{"formula": "beta-La₂WO₆", "sg": "No. 19", "xc": "r2SCAN", "second-order elastic constant C44 [GPa]": 39.2, "second-order elastic constant C55 [GPa]": 51.7, "second-order elastic constant C66 [GPa]": 43.7}
{"formula": "CaZnF4", "sg": "Cmc21", "xc": "r2SCAN", "second-order elastic constant C11 [GPa]": 165, "second-order elastic constant C12 [GPa]": 51.8, "second-order elastic constant C13 [GPa]": 64.2, "second-order elastic constant C22 [GPa]": 92.4, "second-order elastic constant C23 [GPa]": 52.2, "second-order elastic constant C33 [GPa]": 104}
{"formula": "orthorhombic Ir₂ZrSi", "sg": "No. 63", "xc": "r2SCAN", "second-order elastic constant C44 [GPa]": 81.6, "second-order elastic constant C55 [GPa]": 130, "second-order elastic constant C66 [GPa]": 122}
{"formula": "La3RuTe", "sg": "Pnma", "xc": "r2SCAN+rVV10", "second-order elastic constant C11 [GPa]": 61.4, "second-order elastic constant C12 [GPa]": 42.3, "second-order elastic constant C13 [GPa]": 19.8, "second-order elastic constant C22 [GPa]": 67.8, "second-order elastic constant C23 [GPa]": 27.1, "second-order elastic constant C33 [GPa]": 74.9}